LAK + Landauer transport gives Si at the Σ19 symmetric tilt GB with boundary plane (116) and tilt axis [1-10] in bcc Mo (occupying Mo lattice sites, 1.63 solutes per nm²) (remark: the same calculation in r2SCAN missed its lab check on pure metals' clean boundaries; may not be converged) an increase in resistance-area product over the clean boundary of 0.038 fΩ m², a resistance-area product of 0.935 fΩ m², a mean electron reflectivity of 52.7 % and a Landauer conductance per unit cross-sectional area of 0.5632 ×10¹⁵ S/m².